First-principles data

PbSeHI (No. 186) was studied in r2SCAN+rVV10, where its DOS-weighted average of E − E_VBM over occupied Se 4p states equals -2.37 eV, its iodine 5p occupation number per atom equals 5.4 and its DOS-weighted average of E − E_VBM over occupied I 5p states equals -1.60 eV. Within r2SCAN, Al₂MnSe₂S₂ (No. 5) is found to have a DOS-weighted average of E − E_VBM over occupied S 3p states of -2.64 eV. Within r2SCAN+U, UNa₃I₂Br₆ (No. 12) is found to have a DOS-weighted average of E − E_VBM over occupied Br 4p states of -2.39 eV. Within r2SCAN, Li3Np2TiS6 (C2/m) is found to have a DOS-weighted average of E − E_VBM over occupied S 3p states of -3.47 eV.